magnesium oxide, Cd substitutional on Mg (Cd_Mg), net spin 1 μB at charge +1 and 0 μB at charge 0; DD-r2SCAN + one-dimensional multiphonon theory with HSE06 coupling (remark: from an extrapolated curve; such values missed their lab check badly, and real capture can be far faster); direct multiphonon capture cross-section at 300 K (hole capture at charge 0): 4.9e-17 cm²
3C-SiC (space group F-43m), Ag on Si's site, net spin 3 μB at charge 0 and 2 μB at charge -1; HISS + one-dimensional multiphonon theory with HSE06 coupling (remark: the spin is unsure; from an extrapolated curve; such values missed their lab check badly, and real capture can be far faster); direct multiphonon capture cross-section at 300 K (electron capture at charge 0): 5e-17 cm²
wurtzite AlN (space group P63mc), Si on Al's site next to a vacancy of Al, net spin 2 μB at charge +2 and 3 μB at charge +1, in a metastable form at charge +2; DD-r2SCAN + one-dimensional multiphonon theory with HSE06 coupling (remark: may be a broken-symmetry spin state; the spin is unsure; the pair isn't bound at some charges; the carrier changes its orbital on the way; such values missed their lab check badly, and real capture can be far faster); direct multiphonon capture cross-section at 300 K (hole capture at charge +1): 4.9e-18 cm²
alpha-alumina (space group R-3c, No. 167), Mo substitutional on Al (Mo_Al), net spin 1 μB at charge -2 and 0 μB at charge -3; HISS + one-dimensional multiphonon theory with HSE06 coupling (remark: depends on where the coupling is taken; such values missed their lab check badly, and real capture can be far faster); direct multiphonon capture cross-section at 300 K (electron capture at charge -2): 2e-22 cm²
antiferrodistortive strontium titanate, Mn substitutional on Ti (Mn_Ti), net spin 4 μB at charge -1 and 5 μB at charge -2; r2SCAN + one-dimensional multiphonon theory with HSE06 coupling (remark: the carrier changes its orbital on the way; one charge would lose its carrier to a band; depends on the cell's size; may include a distortion of the host itself; from an extrapolated curve; other routes probably dominate; such values missed their lab check badly, and real capture can be far faster); direct multiphonon capture cross-section at 300 K (hole capture at charge -2): 2.2e-20 cm²
gallium nitride, Be–vacancy complex (Be_Ga–V_Ga), net spin 3 μB at charge -1 and 2 μB at charge -2, in a metastable form at charge -2; DD-r2SCAN + one-dimensional multiphonon theory with HSE06 coupling (remark: the spin is unsure; the carrier changes its orbital on the way; from an extrapolated curve; other routes probably dominate; such values missed their lab check badly, and real capture can be far faster); direct multiphonon capture cross-section at 300 K (hole capture at charge -2): 1.8e-22 cm²
β-Si3N4 (space group P63/m), Tc on Si's site, net spin 1 μB at charge +2 and 2 μB at charge +1; HSE06 + one-dimensional multiphonon theory (remark: depends on where the coupling is taken; such values missed their lab check badly, and real capture can be far faster); direct multiphonon capture cross-section at 300 K (hole capture at charge +1): 9.2e-23 cm²; direct multiphonon capture cross-section at 150 K (hole capture at charge +1): 4.7e-24 cm²; direct multiphonon capture cross-section at 450 K (hole capture at charge +1): 4e-22 cm²; direct multiphonon capture coefficient at 300 K (hole capture at charge +1): 1.1e-15 cm³/s; activation energy of the capture cross-section near 300 K (hole capture at charge +1): 0.10 eV
zinc-blende GaP (space group F-43m), Ni on Ga's site, net spin 3 μB at charge 0 and 2 μB at charge -1; HISS + one-dimensional multiphonon theory with HSE06 coupling (remark: the carrier changes its orbital on the way; a real capture probably passes through an excited state; from an extrapolated curve; such values missed their lab check badly, and real capture can be far faster); direct multiphonon capture cross-section at 300 K (hole capture at charge -1): 5.3e-14 cm²
α-quartz GeO2 (space group P3121), Mg on Ge's site, net spin 0 μB at charge 0 and 1 μB at charge -1, in a metastable form at charge -1; DD-r2SCAN + one-dimensional multiphonon theory with HSE06 coupling (remark: it has rearranged away from the named sites; one vibration describes it poorly; from an extrapolated curve; such values missed their lab check badly, and real capture can be far faster); direct multiphonon capture cross-section at 300 K (electron capture at charge 0): 7.4e-18 cm²
monoclinic hafnium oxide, Si–vacancy complex (Si_Hf–V_O), on the O site with 3 Hf neighbours at a mean 2.08 Å, net spin 1 μB at charge -1 and 0 μB at charge -2; DD-r2SCAN + one-dimensional multiphonon theory with HSE06 coupling (remark: such values missed their lab check badly, and real capture can be far faster); direct multiphonon capture cross-section at 300 K (electron capture at charge -1): 4.2e-17 cm²
bixbyite indium oxide (space group Ia-3, No. 206), Te substitutional on O (Te_O), net spin 1 μB at charge +3 and 0 μB at charge +2, in a metastable form at charge +2; HISS + one-dimensional multiphonon theory with HSE06 coupling (remark: it has rearranged away from the named sites; one charge is never the lowest (negative U); from an extrapolated curve; such values missed their lab check badly, and real capture can be far faster); direct multiphonon capture cross-section at 300 K (electron capture at charge +3): 1.9e-14 cm²
silicon, As–Cl complex (As_Si–Cl_i), net spin 1 μB at charge +1 and 0 μB at charge 0, in a metastable form at charge +1; DD-r2SCAN + one-dimensional multiphonon theory with HSE06 coupling (remark: it has rearranged away from the named sites; one charge is never the lowest (negative U); such values missed their lab check badly, and real capture can be far faster); direct multiphonon capture cross-section at 300 K (hole capture at charge 0): 5e-15 cm²
zinc oxide, vacancy–H complex (V_Zn–H_i), net spin 1 μB at charge 0 and 0 μB at charge -1; r2SCAN + one-dimensional multiphonon theory with HSE06 coupling (remark: depends on the cell's size; such values missed their lab check badly, and real capture can be far faster); direct multiphonon capture cross-section at 300 K (electron capture at charge 0): 1e-20 cm²
m-zirconia, As substitutional on Zr (As_Zr), net spin 0 μB at charge +1 and 1 μB at charge 0; HSE06 + one-dimensional multiphonon theory (remark: one charge is never the lowest (negative U); one vibration describes it poorly; from an extrapolated curve; other routes probably dominate; near or past the s-wave limit, so it only shows fast capture; such values missed their lab check badly, and real capture can be far faster); direct multiphonon capture cross-section at 300 K (electron capture at charge +1): 7e-15 cm²; direct multiphonon capture cross-section at 150 K (electron capture at charge +1): 1.2e-14 cm²; direct multiphonon capture cross-section at 450 K (electron capture at charge +1): 5.5e-15 cm²; direct multiphonon capture coefficient at 300 K (electron capture at charge +1): 4.7e-08 cm³/s; activation energy of the capture cross-section near 300 K (electron capture at charge +1): -0.02 eV
germanium, P–P complex (P_Ge–P_Ge), net spin 0 μB at charge +2 and 1 μB at charge +1; r2SCAN + one-dimensional multiphonon theory with HSE06 coupling (remark: the pair isn't bound at some charges; one charge would lose its carrier to a band; the carrier changes its orbital on the way; from an extrapolated curve; other routes probably dominate; such values missed their lab check badly, and real capture can be far faster); direct multiphonon capture cross-section at 300 K (hole capture at charge +1): 2.7e-23 cm²
rutile tin dioxide, vanadium substitutional on Sn, net spin 0 μB at charge +1 and 1 μB at charge 0; DD-r2SCAN + one-dimensional multiphonon theory with HSE06 coupling (remark: other routes probably dominate; such values missed their lab check badly, and real capture can be far faster); direct multiphonon capture cross-section at 300 K (hole capture at charge 0): 1.6e-18 cm²